| compound | space group | case | method | remark | result |
|---|---|---|---|---|---|
| ordered Al0.5In0.5N | No. 115 | uniaxially strained by +1% along [100] | r2SCAN | - | energy relative to the unstrained cell 0.931 meV/atom; uniaxial stress, positive in tension 2.300 GPa |
| Se4Sr | No. 15 | - | PBEsol | without LO-TO splitting | highest zone-center phonon 219 cm⁻¹ |